DFT results

* the reaction SiH2I2* → SiH2I* + I* on Si-terminated tetragonal WSi2(112) precovered with 14.5 Si per nm², 1.24 nm² cell: harmonic transition-state theory on rev-vdW-DF2 (remark: this method missed its lab check on clean surfaces' barriers; the barrier may be far too high, as the path may not begin at the reactant's lowest pose; the search may have missed a lower arrangement of the layer) log10 of the reactive sticking coefficient at 300 °C -0.7
* reaction Ru(cymene)(tmm)* → Ru(cymene)* + tmm* on Ru(0001) precovered with 5.0 O per nm², 1.59 nm² cell, cymene: p-cymene, tmm: trimethylenemethane: harmonic transition-state theory on RPBE//rev-vdW-DF2 (remark: the path may rise further; any barrier to entering the layer is left out; only an estimate, as no saddle converged; may be too fast, as any rise to the separated fragments isn't counted) log10 of the reactive sticking coefficient at 300 °C, neglecting site blocking by the layer -22.9
* the reaction MoO2F2* → MoO2F* + F* on Mo(110) precovered with 10.7 Si per nm², 1.12 nm² cell: harmonic transition-state theory on optB88-vdW//rev-vdW-DF2 (remark: the same calculation in rev-vdW-DF2 missed its lab check on clean surfaces' barriers; no saddle, as the path falls straight to the products; may be too fast, as any rise to the separated fragments isn't counted) log10 of the reactive sticking coefficient at 300 °C 0.0
* the reaction Ni(iPr-amd)2* → Ni(iPr-amd)* + iPr-amd* on Ni/Si-terminated NiSi(111) precovered with 1.3 N(CH3)2 per nm², 1.54 nm² cell, iPr-amd: N,N'-diisopropylacetamidinate: harmonic transition-state theory on r²SCAN+rVV10//rev-vdW-DF2 (remark: the same calculation in rev-vdW-DF2 missed its lab check on clean surfaces' barriers; the surface itself rearranges; the layer rearranges into a higher form than its reference, and a lower one may exist; DFT didn't follow the whole path; may be too fast, as any rise to the separated fragments isn't counted) log10 of the reactive sticking coefficient at 300 °C, neglecting site blocking by the layer 0.0
* the reaction Ti(CH3)Cl3* → Ti(CH3)Cl2* + Cl* on Al-terminated γ-TiAl(110) precovered with 6.6 C2H5 per nm², 1.37 nm² cell: harmonic transition-state theory on rev-vdW-DF2 (remark: this method missed its lab check on clean surfaces' barriers; the barrier may be far too high, as the path may not begin at the reactant's lowest pose; the surface itself rearranges; the layer rearranges into a higher form than its reference, and a lower one may exist; may include a further rebuilding of the surface; the barrier may be far too high, as the top wasn't joined to the reactant; no saddle, as the path falls straight to the products; may be too fast, as any rise to the separated fragments isn't counted) log10 of the reactive sticking coefficient at 300 °C, neglecting site blocking by the layer -18.2
* Ti(CH3)Cl3(ads) → Ti(CH2)Cl3(ads) + H(ads) on TiSi2(111) (C54 phase, Si termination, I precoverage 5.9 nm⁻²), in-plane cell area 1.36 nm²: harmonic transition-state theory on r²SCAN+rVV10//rev-vdW-DF2 (remark: the same calculation in rev-vdW-DF2 missed its lab check on clean surfaces' barriers; the layer has a lower arrangement that the search missed; the surface itself rearranges; may be too fast, as any rise to the separated fragments isn't counted) log10 of the reactive sticking coefficient at 300 °C, neglecting site blocking by the layer -16.8
* reaction Si3H8* → SiH3SiH2SiH2* + H* on Ni-terminated δ-Ni2Si(100) (axes b < a < c) precovered with 2.9 PF3 per nm², in-plane cell area 1.05 nm²: harmonic transition-state theory on RPBE//rev-vdW-DF2 (remark: the layer rearranges into a higher form than its reference, and a lower one may exist) log10 of the reactive sticking coefficient at 300 °C, neglecting site blocking by the layer 0.0
* dissociation of adsorbed Al(N(CH3)2)2(EtCp) into Al(N(CH3)2)(EtCp) and N(CH3)2, both adsorbed, on Al/Ru-terminated RuAl(110): harmonic transition-state theory on RPBE//rev-vdW-DF2 log10 of the reactive sticking coefficient at 300 °C -9.8
* CH3OH* → CH2OH* + H* on Cp-precovered Rh(211) (1.7 Cp/nm²), in-plane cell area 1.78 nm²: harmonic transition-state theory on optB88-vdW//rev-vdW-DF2 (remark: the same calculation in rev-vdW-DF2 missed its lab check on clean surfaces' barriers; the search may have missed a lower arrangement of the layer; any barrier to entering the layer is left out) log10 of the reactive sticking coefficient at 300 °C, neglecting site blocking by the layer -2.1
* the reaction SiCl4* → SiCl3* + Cl* on Si-terminated IrSi(011) (axes b < a < c) precovered with 7.6 Si per nm², 1.57 nm² cell: harmonic transition-state theory on RPBE//rev-vdW-DF2 (remark: the saddle is mainly another motion than the bond's breaking; may be too fast, as any rise to the separated fragments isn't counted) log10 of the reactive sticking coefficient at 300 °C -12.6
* reaction Cu(hfac)(vtms)* → Cu(vtms)* + hfac* on Al-terminated θ-CuAl2(001) precovered with 1.6 hfac per nm², 1.83 nm² cell, hfac: hexafluoroacetylacetonate, vtms: vinyltrimethylsilane, SiC5H12: harmonic transition-state theory on rev-vdW-DF2 (remark: this method missed its lab check on clean surfaces' barriers; the layer rearranges into a higher form than its reference, and a lower one may exist; may be too fast, as any rise to the separated fragments isn't counted) log10 of the reactive sticking coefficient at 300 °C, neglecting site blocking by the layer 0.0
* reaction Ir(EtCp)(cod)* → Ir(cyclo[C(CHCH3)CHCHCHCH])(cod)* + H* on Ir(111) precovered with 5.6 CO per nm², 1.61 nm² cell, cod: 1,5-cyclooctadiene: harmonic transition-state theory on rev-vdW-DF2 (remark: this method missed its lab check on clean surfaces' barriers; the barrier may be too high, as the path starts above the reactants' lowest state; any barrier to entering the layer is left out; only an estimate, as no saddle converged; may be too fast, as any rise to the separated fragments isn't counted) log10 of the reactive sticking coefficient at 300 °C, neglecting site blocking by the layer -1.7